orthorhombic BeSiN₂ (010) (space group Pna2₁)
functional: r²SCAN+rVV10
specific surface energy: 2.81 J m-2

Ag₄CaBa (space group P6/mmm)
functional: r²SCAN
bulk elastic modulus: 43 GPa

ZnCu₄ (space group I4/m)
functional: r²SCAN
r2SCAN full-QHA average linear CTE at 300 K: 17.5 10⁻⁶/K
percentage of the positive CTE contribution offset by negative-Grüneisen modes at 300 K (r2SCAN): 0.00 %
absolute deviation of the average CLTE at 300 K from 21 × 10⁻⁶/K, calculated with r²SCAN: 5.1 10⁻⁶/K

BiSiTe₃ (space group R3̄)
functional: r²SCAN with the gap of HSE06, with independent particles
k (film, λ = 365 nm): 3.75
optical constant n of the film at a wavelength of 365 nm: 3.20

ScAuO₂ (space group R3̄m), temperature: 300
functional: r²SCAN
phonon thermal conductivity along the c axis at 300 K from r2SCAN Boltzmann transport calculations: 21.60 W/(m·K)

MgPdSn (space group R-3m), (11-20) surface
functional: r²SCAN
specific surface energy: 0.96 J m-2

GaCdRbCs₂Te₄ (space group P2₁2₁2₁), temperature: 300
functional: r²SCAN
phonon thermal conductivity along the c axis at 300 K from r2SCAN Boltzmann transport calculations: 0.25 W/(m·K)

SnAlCo₄Mn₂ (112̄0) (space group R3̄m)
functional: r²SCAN
work function: 4.60 eV

ZnCuO₂ (space group P4₂/mmc), temperature: 300
functional: Boltzmann equation in the hybrid HSE06
HSE06 average phonon linewidth-to-frequency ratio at 300 K: 1.0 %
HSE06 BTE fraction of phonon thermal conductivity arising from intermode tunneling at 300 K: 0.75 %

LiBTe₂ (space group I4̄2d)
functional: HSE
volume per atom: 23.1 Å³ per atom

CoFe₂As₂P₄ (space group P1̄)
functional: r²SCAN
bulk elastic modulus: 170 GPa

NiSrH₃ (space group Pm3̄m)
functional: r²SCAN
net magnetization: 0.00 μB/atom

Al₁₂Zn₂CdNi₃ (space group I4/mcm)
functional: r²SCAN
volume per atom: 15.5 Å³ per atom

TaTiC₂ (space group P6₃/mmc)
functional: r²SCAN
calculated band-gap energy: 0.00 eV

Nb2N (space group P4/mmm)
functional: r²SCAN
ΔEf: -0.89 eV atom⁻¹
expt.: Nb2N (hexagonal, P63/mmc): formation enthalpy = -253.3 kJ/mol

TiLuLaBaO₆ (space group Pc)
functional: r²SCAN
volume per atom: 13.7 Å³ per atom

BiMg₂₃Sr₆ (space group Fm3̄m)
functional: r²SCAN
crystal density: 2.52 g cm⁻³
energy above the lowest-energy combination of other phases: 24 meV/atom
atomization energy per atom: 1.88 eV atom⁻¹
DOS at the Fermi level: 0.43 per eV per atom

calcite LuBO₃ (space group R3̄c)
functional: r²SCAN
high-frequency dielectric constant: 3.26
lowest optical phonon frequency at Γ: 104 cm-1
highest zone-centre vibrational frequency including the LO shift: 1377 cm-1

Cd₄SeS₃ (space group I4̄2m)
functional: HSE
calculated band-gap energy: 1.93 eV

Ag₉Ti₄C₃ (space group P3̄m1)
functional: r²SCAN
volume per atom: 15.0 Å³ per atom

CdCs₂GeSe₄ (space group Pca2₁)
functional: r²SCAN+rVV10
ΔEf: -0.96 eV atom⁻¹

NaSbSeS (space group Cc)
functional: r²SCAN+rVV10
ΔEf: -0.75 eV atom⁻¹

NiP2 (space group Pbca)
functional: r²SCAN
shear modulus μ: 114 GPa
Young modulus: 276 GPa

NiHg₃K₂O₆ (space group R3̄), temperature: 600, bands: hse06, carriers: electrons, doping: 19
functional: strained cells' stresses (r²SCAN+U)
longitudinal elastic modulus (AMSET input): 83 GPa

TaTi₃S₆ (space group R3̄)
functional: anisotropic Eliashberg theory in r²SCAN
Tc (anisotropic Eliashberg, r2SCAN): 7.7 K

thortveitite-type Y₂Si₂O₇
functional: HSE
calculated direct band gap: 6.59 eV

GaCo₈Fe₄Mn₃ (space group Pm3̄m)
functional: r²SCAN
highest magnetic moment on any atom: 3.21 Bohr magnetons
magnetization: 2.07 T
magnitude of the spin polarisation P at the Fermi energy: 17 %
E(lowest non-FM order) − E(FM): 116 meV per magnetic atom

Na3P (space group Fm-3m), temperature: 600, bands: hse06, doping: 21
functional: Boltzmann transport at a constant relaxation time (r²SCAN's bands fitted to HSE06's, with spin-orbit coupling)
p-type PF_max (600 K, τ = 10 fs): 77.1 μW/(cm K²)
maximum p-type power factor along the best axis at 600 K (τ = 10 fs): 77.1 μW/(cm K²)
ratio of the maximum p-type power factor along the best axis to the worst-axis power factor at the same carrier concentration and 600 K: 1.0

hexagonal antiperovskite Ba₃SbN, temperature: 600, bands: hse06, carriers: holes, doping: 19
functional: AMSET without the carriers' screening of phonons (r²SCAN's bands fitted to HSE06's, with spin-orbit coupling)
AMSET thermopower at 600 K for 10¹⁹ cm⁻³ hole doping: 269 μV K⁻¹
maximum p-type power factor at 600 K from AMSET: 3.9 μW/(cm K²)
AMSET best-axis power factor S²σ at optimal hole doping at 600 K: 4.4 μW/(cm K²)
ratio of the maximum p-type power factor along the best axis to the worst-axis power factor at the same carrier concentration (AMSET, 600 K): 1.5
figure of merit zT at 600 K and optimal hole doping, using an assumed value of κl: 0.19

In₃Te (space group Im3̄m)
functional: r²SCAN+rVV10
net magnetization: 0.00 μB/atom

AlGaO₂ (space group R3̄m)
functional: r²SCAN
volume per atom: 10.3 Å³ per atom

Ca₂MgC₃O₉ (010) (space group Cc)
functional: r²SCAN
E_vac − E_VBM: 6.47 eV